First-principles data

| Crystal | System | Theory | As–O bond distance to the ligand [Å] | d_min(As–OH) [Å] | Longest As–OH bond [Å] |
|---|---|---|---|---|---|
| [As(H3SiO4)(OH)2](aq) | trigonal pyramidal, singlet, ligand bound by 1 O, protonated at O ×3; ligand, in any protonation state: silicate | B3LYP-D4/C-PCM with no outer waters | 1.813 | 1.816 | 1.836 |